crystal & space group & functional & result \\
\hline
Al1 Cl4 & C2/m & r2SCAN+rVV10 & E above hull 33 meV per atom; cohesion energy 3.29 eV/atom; ρ$_{calc}$ 2.11 g/cm^3 \\
Mg2IrGa3 & P63/mmc & DFT-r2SCAN & DOS at the Fermi level (SOC included) 0.33 per eV per atom \\
La2Cu2As3O & P21/m & DFT-r2SCAN & formation energy -1.5 eV/atom \\
Sr$_2$Pd$_4$AuBi$_3$ & P-4m2, tetragonal & r2SCAN+rVV10 & Bi 6p PDOS per atom integrated over occupied states 3.7; band center ε_6p − E$_F$ of occupied Bi states -3.06 eV \\